Computed values

| formula | symmetry | theory | frequency of the lowest Γ-point optical mode (negative values denote imaginary frequencies) [cm-1] |
|---|---|---|---|
| CoFe8 | I4/mmm | r²SCAN | 198.6 |